{"compound": "Na3H2F", "space_group": "Immm", "method": "PBE0-1/3+SOC", "calculated band-gap energy [eV]": 6.24}
{"compound": "Ga4B2As3Sb3", "space_group": "P3m1", "system": "+1.5% biaxial strain in the (0001) plane, other dimensions held", "method": "PBEsol+D3(BJ)", "calculated band-gap energy [eV]": 0.00}
{"compound": "RaSrF2", "space_group": "R-3m", "method": "HSE06", "calculated band-gap energy [eV]": 0.00}
{"compound": "K4CdBi2", "space_group": "R-3m", "method": "M06-2X", "calculated band-gap energy [eV]": 2.44}